First-principles data

compound & symmetry & system & method & energy of substitution [eV] \\
\hline
ZrTe & P-6m2 & P substituting for Te, 1 in 18 & PBEsol & -0.4 \\
LaPd4ZnAl2 & R-3m & Cd_Zn, 1 of 4 replaced & r²SCAN & 0.9 \\